cubic SrTiO3 [Pm-3m] by DFT-LDA (remark: doubtful) → static relative permittivity 617.6; vs experiment: static permittivity 300 (cubic)
ordered MoSe0.5Te1.5 [No. 187], biaxially strained by +1% in the (0001) plane by rev-vdW-DF2 → lattice parameter a 3.510 Å, lattice parameter c 27.47 Å, density 7.407 g/cm3, mean nearest-neighbor separation 2.679 Å, minimum first-shell distance around Mo 2.579 Å, longest center-to-vertex distance in the Mo coordination polyhedron 2.735 Å
Ga5AlN6 [Cm], -3.6% biaxial strain in the (001) plane by HSE06@PBE → calculated direct band gap 3.768 eV
VSnS2Se2 [P3m1], +1.6% biaxial strain in the (0001) plane, other dimensions held by DFT-LDA → total magnetic moment per atom 0.17 Bohr magnetons per atom
ordered W0.75Mo0.25O3 [No. 25], biaxially strained by -2.4% in the (001) plane by MACE-MPA-0 (machine-learned potential) → volume 14.1 Å³ per atom
NbVO5 [Cm], -1.2% biaxial strain in the (001) plane by DFT (PBEsol) (remark: doubtful) → hole conductivity effective mass (directional harmonic mean) 2.082 m_0
Pb3NAs [Pnma] by PBE+D3 → calculated Eg 0.00 eV
HfSnTe2Se2 [No. 5], uniaxial [100] strain of -0.75% by DFT (PBE) → conduction-band effective mass 0.59 m_0